* tetragonal ZrGaSe [P4/nmm], neutral antisite gallium on the zirconium sublattice (Ga_Zr), 24-atom supercell: r²SCAN-L electronic density of states near the Fermi level (within about 0.4 eV) 0.478 states/eV per atom
* A15 Mo3Ge, rhenium-on-germanium substitution (Re_Ge), on 1 of 8 sublattice sites: vdW-DF3-opt2 electronic density of states near the Fermi level (within about 0.4 eV) 0.621 states/eV per atom
* tetragonal CuCo2Te4 [I41/amd], neutral antisite copper on the cobalt sublattice (Cu_Co), 28-atom supercell: r²SCAN+rVV10 electronic density of states near the Fermi level (within about 0.4 eV) 0.420 states/eV per atom
* tetragonal NbRhAu [I4mm]: AM05 electronic density of states near the Fermi level (within about 0.4 eV) 0.629 states/eV per atom
* tetragonal Sc2TiZnN [P4/mmm], neutral antisite titanium on the zinc sublattice (Ti_Zn), 30-atom supercell: r2SCAN meta-GGA electronic density of states near the Fermi level (within about 0.4 eV) 0.658 states/eV per atom
* Ti2MoPd [Fm-3m], neutral Ti vacancy, 32-atom cell: HSE06 hybrid DFT electronic density of states near the Fermi level (within about 0.4 eV) 0.452 states/eV per atom
* triclinic Zr5TiC6 [P-1]: HSE06 hybrid DFT electronic density of states near the Fermi level (within about 0.4 eV) 0.107 states/eV per atom
* triclinic TiNb4TaC6 [P1], neutral carbon-site vacancy (V_C) (next to 4 Nb and 2 Ta), 36-atom supercell: r²SCAN+SOC electronic density of states near the Fermi level (within about 0.4 eV) 0.325 states/eV per atom
* tetragonal Ti3B2 [P4/mbm]: HSEsol electronic density of states near the Fermi level (within about 0.4 eV) 0.741 states/eV per atom
* tetragonal Ba10Bi4O3 [I4/mmm]: r2SCAN meta-GGA electronic density of states near the Fermi level (within about 0.4 eV) 0.480 states/eV per atom
* orthorhombic GeSi4C [Imm2]: r2SCAN meta-GGA electronic density of states near the Fermi level (within about 0.4 eV) 0.030 states/eV per atom
* hexagonal Hf2ZrNbN4 [P-6m2]: WC electronic density of states near the Fermi level (within about 0.4 eV) 0.346 states/eV per atom
* trigonal TaSnS3Se [P3m1], chlorine-on-sulfur substitution (Cl_S) (site 2 of 3), on 1 of 12 sublattice sites: r²SCAN+D3(BJ)-ATM electronic density of states near the Fermi level (within about 0.4 eV) 0.412 states/eV per atom
* hexagonal Ti6FeIn2 [P-62m], zirconium-on-titanium substitution (Zr_Ti) (13-fold site), on 1 of 18 sublattice sites: r2SCAN meta-GGA electronic density of states near the Fermi level (within about 0.4 eV) 1.097 states/eV per atom
* cubic ordered Hf0.5Ti0.5Cr2 [F-43m], neutral antisite chromium on the hafnium sublattice (Cr_Hf), 24-atom supercell: r²SCAN+rVV10 electronic density of states near the Fermi level (within about 0.4 eV) 0.660 states/eV per atom
* tetragonal BaTiP2 [P4/nmm]: HSE06 hybrid DFT electronic density of states near the Fermi level (within about 0.4 eV) 0.086 states/eV per atom
* tetragonal ScRh2NiB [P4/mmm], neutral scandium-site vacancy (V_Sc), 30-atom supercell: r2SCAN meta-GGA electronic density of states near the Fermi level (within about 0.4 eV) 0.594 states/eV per atom
* triclinic Pd2Ag5 [P-1], neutral silver-site vacancy (V_Ag) (next to 8 Ag and 4 Pd), 28-atom supercell: r²SCAN+SOC electronic density of states near the Fermi level (within about 0.4 eV) 0.274 states/eV per atom
* hexagonal Y3Ir2RhZn3 [P-62m]: r2SCAN meta-GGA electronic density of states near the Fermi level (within about 0.4 eV) 0.465 states/eV per atom
* rhombohedral Nb2Ni3Si [R-3m], neutral antisite nickel on the niobium sublattice (Ni_Nb), 24-atom supercell: AM05 electronic density of states near the Fermi level (within about 0.4 eV) 1.018 states/eV per atom
* tetragonal Ti2Mn2Co2GaAl [P-4m2], neutral antisite aluminum on the cobalt sublattice (Al_Co), 32-atom supercell: DFT (PBEsol) electronic density of states near the Fermi level (within about 0.4 eV) 0.969 states/eV per atom, spin polarisation near the Fermi level -46.87 %, total spin magnetic moment of the cell 5.706 μB, maximum local spin moment 1.143 μB
* hexagonal CaZn [P63/mmc]: rev-vdW-DF2 electronic density of states near the Fermi level (within about 0.4 eV) 0.721 states/eV per atom
* Ba3Al5 [P63/mmc], neutral Ba vacancy (14-fold site), 32-atom cell: DFT (PBEsol) electronic density of states near the Fermi level (within about 0.4 eV) 0.540 states/eV per atom
* hexagonal Zr6MnIn2 [P-62m]: r²SCAN-L electronic density of states near the Fermi level (within about 0.4 eV) 1.097 states/eV per atom
* rock-salt TiC [Fm-3m]: LAK electronic density of states near the Fermi level (within about 0.4 eV) 0.126 states/eV per atom
* rhombohedral Ti4TaV3C4 [R3m], zirconium-on-titanium substitution (Zr_Ti) (site 2 of 2), on 1 of 8 sublattice sites: HSE06 hybrid DFT electronic density of states near the Fermi level (within about 0.4 eV) 0.504 states/eV per atom
* V5RhPt4 [P4/mmm]: r²SCAN+SOC electronic density of states near the Fermi level (within about 0.4 eV) 0.797 states/eV per atom
* orthorhombic SrAuZn [Pnma]: DFT (PBEsol) electronic density of states near the Fermi level (within about 0.4 eV) 0.569 states/eV per atom, G_H 19.74 GPa, Hill-averaged Young's modulus 52.99 GPa, maximum phonon frequency at Γ (simulation cell) 156.8 cm-1, VRH Poisson's ratio 0.342, polycrystalline longitudinal elastic wave velocity v_l 3.116 km/s
* hexagonal Zr5CuSb3 [P63/mcm]: r2SCAN meta-GGA electronic density of states near the Fermi level (within about 0.4 eV) 0.550 states/eV per atom
* hexagonal BaAuSn [P63/mmc], bismuth-on-tin substitution (Bi_Sn), on 1 of 8 sublattice sites: r2SCAN meta-GGA electronic density of states near the Fermi level (within about 0.4 eV) 0.728 states/eV per atom
* β-WP2, zinc-on-tungsten substitution (Zn_W), on 1 of 12 sublattice sites: HSE12s electronic density of states near the Fermi level (within about 0.4 eV) 0.155 states/eV per atom
* trigonal Ag5Ge2O6 [P-31m], neutral antisite germanium on the silver sublattice (Ge_Ag) (10-fold site), 39-atom supercell: HSE12s electronic density of states near the Fermi level (within about 0.4 eV) 0.118 states/eV per atom